At the r2SCAN+rVV10//rev-vdW-DF2 level, the surface step RuCl2(CO)3* + Al* → RuCl(CO)3* + AlCl* on the Al-terminated RuAl(100) surface carrying 14.9 preadsorbed Al per nm² (1.61 nm² cell) (remark: the same calculation in rev-vdW-DF2 missed its lab check on clean surfaces' barriers; the surface itself rearranges; it may split as it lands; the layer is metastable; no saddle was found on the path) shows a maximum energy along the proposed reaction path, relative to the separately adsorbed reactants of 0.36 eV.

At the RPBE//rev-vdW-DF2 level, the Langmuir–Hinshelwood step RhCl(PF3)2* + Zn* → Rh(PF3)2* + ZnCl* on the (111) surface of Rh precovered with 15.9 Zn per nm² (1.57 nm² cell) (remark: it may split as it lands; the barrier may be too low, as DFT didn't follow the whole path; no saddle, as the path falls straight to the products; the top lies below the separated reactants or products) shows a maximum energy along the proposed reaction path, relative to the separately adsorbed reactants of -0.13 eV.